First-principles data

DFT-r2SCAN gives LiAmSe2 (space group R-3m) a D(E_F) of 0.64 per eV per atom.
r²SCAN+rVV10 gives SnSbAs2 (space group Cm) a D(E_F) of 0.39 per eV per atom.
DFT-r2SCAN predicts that Ca1 Ge2 Pt4 (space group P42/mnm, tetragonal) has a D(E_F) of 0.43 per eV per atom.
DFT-r2SCAN predicts that Ba3Bi2CdO9 (space group P-3m1) has a D(E_F) of 0.089 per eV per atom.
DFT-r2SCAN gives B4 Co4 Nb1 Y1 (space group P4/mmm, tetragonal) a D(E_F) of 0.59 per eV per atom.
DFT-r2SCAN gives Au6 Mg5 Zn1 (space group Immm, orthorhombic) a D(E_F) of 0.25 per eV per atom.
DFT-r2SCAN predicts that Cu2 Ga4 Rh1 Sr1 (space group R-3m, rhombohedral) has a D(E_F) of 0.32 per eV per atom.
DFT-r2SCAN predicts that As3 Ca1 Ni4 (space group P4/mmm, tetragonal) has a D(E_F) of 0.70 per eV per atom.